HSE06 predicts that Pd₅In (space group No. 65) has a N(E) within ~0.2 eV of EF of 0.486 states/eV per atom.

vdW-DF3-opt2 gives Fe3Ir (space group P63/mmc) (+1.5% biaxial strain in the (0001) plane) a N(E) within ~0.2 eV of EF of 1.255 states/eV per atom.

LDA predicts that 3R-tantalum(IV) selenide (at 6 gigapascals) has a N(E) within ~0.2 eV of EF of 0.749 states/eV per atom and a Fermi velocity averaged over the Fermi surface of 3.050 10⁵ m/s.

AM05 gives Y₂Sn₃ (space group No. 63) a N(E) within ~0.2 eV of EF of 0.545 states/eV per atom.

LDA gives CaNiN (calcium nickel nitride) (space group No. 131) a N(E) within ~0.2 eV of EF of 0.439 states/eV per atom, a modulus of rigidity (Hill average) of 62.94 GPa, a VRH Young's modulus of 162.4 GPa, an elastic stiffness coefficient c11 of 363.3 GPa, an elastic stiffness coefficient c12 of 57.76 GPa and an elastic stiffness coefficient c13 of 61.42 GPa.

PBEsol predicts that Fe3Pt2Pd3 (space group P-4m2) has a N(E) within ~0.2 eV of EF of 0.922 states/eV per atom, a spin polarization around the Fermi energy of -48.19 % and a maximum atom-resolved spin moment of 3.013 μ_B.

PBEsol predicts that Ti2NbGa2 (space group P4/mbm) has a N(E) within ~0.2 eV of EF of 0.970 states/eV per atom, a modulus of rigidity (Hill average) of 66.06 GPa, a VRH Young's modulus of 171.8 GPa, an elastic stiffness coefficient c11 of 243.8 GPa, an elastic stiffness coefficient c12 of 90.54 GPa and an elastic stiffness coefficient c13 of 125.4 GPa.

r2SCAN gives TiSb₃P (space group No. 6) (under uniaxial strain of +3% in the [010] direction) a N(E) within ~0.2 eV of EF of 0.650 states/eV per atom, an energy relative to the unstrained structure of 3.551 meV/atom and an applied uniaxial stress (σ > 0 for tension) of 0.361 GPa.

r2SCAN gives WCo4Ga3 (space group P4/mmm) a N(E) within ~0.2 eV of EF of 0.567 states/eV per atom, a modulus of rigidity (Hill average) of 103.1 GPa, a VRH Young's modulus of 268.8 GPa, an elastic stiffness coefficient c11 of 370.0 GPa, an elastic stiffness coefficient c12 of 137.3 GPa and an elastic stiffness coefficient c13 of 196.3 GPa.

r2SCAN+rVV10 gives Sr₄Ni₃As (space group No. 25) (constrained to the Sr₄Ni₃P lattice) a N(E) within ~0.2 eV of EF of 0.542 states/eV per atom.

HSE06 predicts that WMo₅N₃ (space group No. 156) ((0001)-plane biaxial strain: +1%) has a N(E) within ~0.2 eV of EF of 0.390 states/eV per atom, an energy relative to the unstrained structure of 4.740 meV/atom and an avg. in-plane stress (+ = tension) of 6.302 GPa.

LDA predicts that Co₇Au₂ (space group No. 162) has a N(E) within ~0.2 eV of EF of 0.973 states/eV per atom, a spin polarization around the Fermi energy of -67.44 % and a maximum atom-resolved spin moment of 1.643 μ_B.

LAK gives Mg3NiAu2 (space group P4/mmm) a N(E) within ~0.2 eV of EF of 0.346 states/eV per atom.

BEEF-vdW predicts that Mn₇Ni (space group No. 47) (remark: doubtful) has a N(E) within ~0.2 eV of EF of 1.408 states/eV per atom, a spin polarization around the Fermi energy of 10.80 % and a maximum atom-resolved spin moment of 0.763 μ_B.

TM gives CaMnAu₂ (space group No. 225) a N(E) within ~0.2 eV of EF of 0.549 states/eV per atom, a Fermi velocity averaged over the Fermi surface of 6.912 10⁵ m/s, a spin polarization around the Fermi energy of -33.95 % and a maximum atom-resolved spin moment of 4.121 μ_B.

LDA predicts that BaCaMg4Bi4 (space group Cmmm) has a N(E) within ~0.2 eV of EF of 0.041 states/eV per atom.

HSE12s gives ordered W₀.₅Mo₀.₅Ru (space group No. 123) a N(E) within ~0.2 eV of EF of 0.788 states/eV per atom and a Fermi velocity averaged over the Fermi surface of 7.322 10⁵ m/s.

vdW-DF gives Zn₄Bi₂O (space group No. 139) a N(E) within ~0.2 eV of EF of 0.289 states/eV per atom.

LDA gives TaMo (space group No. 12) a N(E) within ~0.2 eV of EF of 0.627 states/eV per atom.

r2SCAN predicts that PtGe (platinum monogermanide) (space group No. 194) has a N(E) within ~0.2 eV of EF of 0.410 states/eV per atom.

r2SCAN predicts that TaCoNi₂ (space group No. 139) has a N(E) within ~0.2 eV of EF of 1.190 states/eV per atom, a Fermi velocity averaged over the Fermi surface of 1.509 10⁵ m/s and a ΔE (vs. Amm2 phase) of 55.64 meV/atom.

HSE06 gives LaLu₅IrS₂ (space group No. 38) a N(E) within ~0.2 eV of EF of 0.697 states/eV per atom.

optB86b-vdW predicts that CaPdSi₂Ge (space group No. 107) has a N(E) within ~0.2 eV of EF of 0.308 states/eV per atom.

PBEsol predicts that MgZrCo₂ (space group No. 225) has a N(E) within ~0.2 eV of EF of 0.422 states/eV per atom, a Fermi velocity averaged over the Fermi surface of 3.454 10⁵ m/s, a modulus of rigidity (Hill average) of 72.18 GPa, a VRH Young's modulus of 185.8 GPa, an elastic stiffness coefficient c11 of 229.0 GPa and an elastic stiffness coefficient c12 of 103.5 GPa.

PBEsol gives VAl₈ (space group No. 139) a N(E) within ~0.2 eV of EF of 0.606 states/eV per atom, a spin polarization around the Fermi energy of 4.64 % and a maximum atom-resolved spin moment of 0.729 μ_B.

LDA+SOC predicts that FeIr₃ (space group No. 139) has a N(E) within ~0.2 eV of EF of 1.280 states/eV per atom, a maximum atom-resolved spin moment of 2.039 μ_B and a maximum absolute site-resolved orbital moment m_orb of 0.098 μ_B.

vdW-DF-C09 gives HfZrTaS₆ (space group No. 8) a N(E) within ~0.2 eV of EF of 0.337 states/eV per atom.

r2SCAN gives Sr₂TiBiSe₆ (space group No. 148) a N(E) within ~0.2 eV of EF of 0.625 states/eV per atom.

PBEsol gives Mn5Cr (space group Cmmm) a N(E) within ~0.2 eV of EF of 1.383 states/eV per atom.

AM05 gives CrB-type yttrium monosilicide (space group No. 63) (+1.5% shear, axes [001] and [010]) a N(E) within ~0.2 eV of EF of 0.542 states/eV per atom and a Fermi velocity averaged over the Fermi surface of 4.240 10⁵ m/s.

r2SCAN predicts that SrPd₃B (space group No. 74) (constrained to the SrNi₃B lattice) has a N(E) within ~0.2 eV of EF of 0.264 states/eV per atom.

MS2 predicts that Sc₆N (space group No. 162) has a N(E) within ~0.2 eV of EF of 1.605 states/eV per atom.